Zr(Hf) substitutional point defect at the 180° domain wall with (010) wall plane in FE orthorhombic Pca2_1 HfO2, Pbca-like wall, tetragonal mode reversed, polar layers in registry, charge state 0, defect at (0, 0, 0) in the nonpolar parent cell, one defect per 53 Å² of wall, wall motion with O passing through the cation plane / r²SCAN on r²SCAN+rVV10 geometries (remark: not checked against measurements) / barrier to the wall stepping through the defect in the more favourable direction: 0.858 eV / energy barrier for the DW to step through the point defect, hard direction of motion: 0.864 eV / overall barrier to wall passage through the defect, lower-barrier direction: 0.863 eV / Ea for domain-wall motion past the defect (overall, hard direction): 0.864 eV / barrier to domain-wall motion in the defect-free reference, same wall area: 0.856 eV